{"compound": "Hf3Te", "space_group": "P1, No. 1", "system": "neutral V_Hf defect (next to 10 Hf and 3 Te), 32-atom supercell, Hf-rich conditions", "method": "PET-OMat-S (machine-learned potential)", "formation energy [eV]": 1.93}
{"compound": "Co4Ir2MoTa", "space_group": "Amm2, No. 38", "system": "neutral V_Ir defect, 32-atom host supercell, chemical potentials taken from the elemental phases", "method": "DFT (PBEsol)", "formation energy [eV]": 2.98}
{"compound": "InN6Sc5", "space_group": "Pmmm, No. 47", "system": "neutral N_i defect, 48-atom host supercell, chemical potentials taken from the elemental phases", "method": "HSE06 hybrid DFT", "remark": "doubtful: it includes the strain energy of another functional's geometry", "formation energy [eV]": 4.01}
{"compound": "Al6CaPd4", "space_group": "P-6m2, No. 187", "system": "neutral Pd_Al defect (12-fold site), 33-atom host supercell, chemical potentials taken from the elemental phases", "method": "DFT (PBEsol)", "formation energy [eV]": 0.40}
{"compound": "Ti4Nb3", "space_group": "P21/m", "system": "neutral Ti vacancy (site 1 of 4), 28-atom cell, Nb-rich", "method": "r2SCAN meta-GGA", "formation energy [eV]": 1.91}
{"compound": "P2ScZr", "space_group": "R-3m, No. 166", "system": "neutral V_Sc defect, 52-atom host supercell, chemical potentials taken from the elemental phases", "method": "HSE06 hybrid DFT", "remark": "doubtful: it includes the strain energy of another functional's geometry", "formation energy [eV]": 4.18}
{"compound": "OSc2Zr", "space_group": "Cmmm, No. 65", "system": "neutral V_Sc defect, 36-atom host supercell, chemical potentials taken from the elemental phases", "method": "MACE-MPA-0 (machine-learned potential)", "formation energy [eV]": 1.68}
{"compound": "CdSeTe7Zn7", "space_group": "P1, No. 1", "system": "neutral Se_i defect, 32-atom host supercell, chemical potentials taken from the elemental phases", "method": "PET-OMat-S (machine-learned potential)", "formation energy [eV]": 1.50}
{"compound": "Al5Ba4CaSn", "space_group": "P-6m2, No. 187", "system": "neutral V_Al defect (3-fold site), 33-atom host supercell, chemical potentials taken from the elemental phases", "method": "DFT-LDA", "remark": "doubtful: it includes the strain energy of another functional's geometry", "formation energy [eV]": 1.28}
{"compound": "Ac2MnO6Zn", "space_group": "C2/m, No. 12", "system": "neutral F_i defect, 30-atom host supercell, chemical potentials taken from the elemental phases", "method": "r2SCAN meta-GGA", "formation energy [eV]": 0.99}
{"compound": "Sc3Zr5N8", "space_group": "R-3m", "system": "neutral N vacancy (next to 2 Sc and 4 Zr), 32-atom cell, from the pure elements", "method": "HSE06 hybrid DFT", "remark": "doubtful: it includes the strain energy of another functional's geometry", "formation energy [eV]": 3.56}
{"compound": "AsGa2P", "space_group": "P1, No. 1", "system": "neutral As_i defect, 32-atom host supercell, chemical potentials taken from the elemental phases", "method": "DFT-LDA", "remark": "doubtful: it includes the strain energy of another functional's geometry", "formation energy [eV]": 3.33}
{"compound": "YCoSb2", "space_group": "P4/nmm", "system": "neutral Y vacancy, 32-atom cell, from the pure elements", "method": "BEEF-vdW", "remark": "doubtful: it includes the strain energy of another functional's geometry", "formation energy [eV]": 3.14}
{"compound": "Ge2Si3Sn", "space_group": "Pm, No. 6", "system": "neutral Sn_Si defect (site 3 of 6), 24-atom host supercell, chemical potentials taken from the elemental phases", "method": "DFT-LDA", "remark": "doubtful: it includes the strain energy of another functional's geometry", "formation energy [eV]": 0.14}
{"compound": "zinc tin trioxide", "space_group": "Pnc2, No. 30", "system": "neutral Sn_Zn defect, 40-atom host supercell, chemical potentials taken from the elemental phases", "method": "HSE06 hybrid DFT", "remark": "doubtful: it includes the strain energy of another functional's geometry", "formation energy [eV]": 2.83}
{"compound": "As2BaNa4", "space_group": "R-3m, No. 166", "system": "neutral V_Na defect (11-fold site), 28-atom host supercell, chemical potentials taken from the elemental phases", "method": "r2SCAN+D3(BJ)", "remark": "doubtful: it includes the strain energy of another functional's geometry", "formation energy [eV]": 1.30}
{"compound": "CaP2Pt7Sb2", "space_group": "I4/mmm, No. 139", "system": "neutral Sb_Pt defect (6-fold site), 24-atom host supercell, chemical potentials taken from the elemental phases", "method": "HSE06 hybrid DFT", "remark": "doubtful: it includes the strain energy of another functional's geometry", "formation energy [eV]": 2.18}
{"compound": "weberite (AlF7MgNa2)", "system": "neutral V_F defect (next to 1 Al and 1 Mg), 44-atom host supercell, chemical potentials taken from the elemental phases", "method": "DFT (PBEsol)", "formation energy [eV]": 6.59}
{"compound": "AgAlAuY", "space_group": "F-43m, No. 216", "system": "neutral Ag_Al defect, 32-atom host supercell, chemical potentials taken from the elemental phases", "method": "PET-OMAD-S (machine-learned potential)", "formation energy [eV]": 0.52}
{"compound": "Cd3Zr", "space_group": "Pm-3m, No. 221", "system": "neutral C_i defect, 32-atom supercell, Cd-rich conditions", "method": "r2SCAN meta-GGA", "formation energy [eV]": 0.22}
{"compound": "SrZr2Pt2", "space_group": "I4/mmm", "system": "neutral Pt vacancy, 25-atom cell, from the pure elements", "method": "MACE-MPA-0 (machine-learned potential)", "formation energy [eV]": 3.93}
{"compound": "Te6TiZr2", "system": "neutral Ti_Zr defect in a sheet, 27-atom host supercell, chemical potentials taken from the elemental phases", "method": "BEEF-vdW", "remark": "doubtful: it includes the strain energy of another functional's geometry", "formation energy [eV]": 0.63}
{"compound": "In2Ga2P3As", "space_group": "P1", "system": "neutral Ga vacancy (site 4 of 4), 32-atom cell, from the pure elements", "method": "HSE06 hybrid DFT", "remark": "doubtful: it includes the strain energy of another functional's geometry", "formation energy [eV]": 4.45}
{"compound": "CdPbSn2Te4", "space_group": "P2/m, No. 10", "system": "neutral V_Sn defect (site 1 of 2), 32-atom host supercell, chemical potentials taken from the elemental phases", "method": "SevenNet-0 (machine-learned potential)", "formation energy [eV]": 0.46}
{"compound": "C2ClCsN2Ni", "space_group": "I4/mmm, No. 139", "system": "neutral V_Cs defect, 28-atom host supercell, chemical potentials taken from the elemental phases", "method": "r2SCAN meta-GGA", "formation energy [eV]": 4.64}
{"compound": "CrO5P", "space_group": "Cc, No. 9", "system": "neutral V_O defect (site 2 of 5), 28-atom host supercell, chemical potentials taken from the elemental phases", "method": "r2SCAN meta-GGA", "remark": "doubtful", "formation energy [eV]": 2.73}
{"compound": "AgAlBaH6", "space_group": "F-43m, No. 216", "system": "neutral Al_i defect, 36-atom host supercell, chemical potentials taken from the elemental phases", "method": "DFT (PBEsol)", "formation energy [eV]": 1.18}
{"compound": "Ga4Se3S", "space_group": "P-6m2", "system": "neutral Se vacancy (site 1 of 3), 48-atom cell, from the pure elements", "method": "r2SCAN+D3(BJ)-ATM", "formation energy [eV]": 3.10}
{"compound": "HfPd2P2", "space_group": "P-3m1", "system": "neutral Hf-on-P antisite, 30-atom cell, from the pure elements", "method": "LAK", "remark": "doubtful: it includes the strain energy of another functional's geometry", "formation energy [eV]": 2.31}
{"compound": "AsGa6P4Sb", "space_group": "Pm, No. 6", "system": "neutral V_P defect (site 2 of 4), 24-atom host supercell, chemical potentials taken from the elemental phases", "method": "DFT-LDA", "formation energy [eV]": 2.82}
{"compound": "C4HfTa3", "space_group": "Cmmm, No. 65", "system": "neutral V_Ta defect (site 2 of 2), 32-atom host supercell, chemical potentials taken from the elemental phases", "method": "HSE06 hybrid DFT", "remark": "doubtful: it includes the strain energy of another functional's geometry", "formation energy [eV]": 5.59}
{"compound": "GeNTi3", "space_group": "Cmcm, No. 63", "system": "neutral V_Ti defect (14-fold site), 30-atom host supercell, chemical potentials taken from the elemental phases", "method": "r2SCAN meta-GGA", "formation energy [eV]": 3.25}